Computed values

| crystal | case | functional | remark | result |
|---|---|---|---|---|
| Si0.5Ge0.5(100)(2×1) with two H per dimer (one on each atom) | etch step (*Ge)(*GeH)(*Si)SiF + HF(g) → (*Ge)(*GeH)SiF2 + *SiH (HF breaking the Si-Si back bond), Si site, nearest neighbors before the step: F 1.61 Å, Si 2.36 Å, Ge 2.40 Å, Ge 2.46 Å, bond broken: 2.36 Å, cell area: 1.22 nm² | RPBE//r²SCAN+rVV10 | r2SCAN+rVV10 missed its lab check on barriers; one random arrangement of the alloy | activation barrier (from the adsorbed state) 1.59 eV; transition-state energy (relative to the separated reactants) 1.53 eV; reverse barrier 2.03 eV |
| clean (110) facet of W | reaction SiMe2(C2H4CF3)(NMe2) → SiC6H13NF3* + CH3* (SiMe2(C2H4CF3)(NMe2) = (dimethylamino)dimethyl(3,3,3-trifluoropropyl)silane), lateral cell area: 1.13 nm² | optB88-vdW//r²SCAN+rVV10 | r2SCAN+rVV10 missed its lab check on barriers | activation barrier (from the adsorbed state) 1.04 eV; transition-state energy (relative to the separated reactants) -0.26 eV |
| hydroxylated α-cristobalite SiO2(101) surface with a single-silanol density of 4.9 OH/nm² | etch step (*O)2ZrF2 + HF(g) → (*O)ZrF3···*OH (HF adding across the Zr-O back bond; once the site has reacted with 1 HF; Zr in place of the reacting Si atom; the site also has a dative bond to *OH), lateral cell area of 1.63 nm² | r²SCAN+rVV10 | this method missed its lab check on barriers | activation barrier (from the adsorbed state) 0.23 eV; transition-state energy (relative to the separated reactants) -0.50 eV; reverse barrier 0.30 eV |
| Si(100)-(2×1):H with one H per dimer atom | reaction Si-H* + GeCl4 → Si-Cl* + GeHCl3, lateral cell area: 1.18 nm² | optB88-vdW//r²SCAN+rVV10 | r2SCAN+rVV10 missed its lab check on barriers | activation barrier (from the adsorbed state) 1.23 eV; transition-state energy (relative to the separated reactants) 0.77 eV |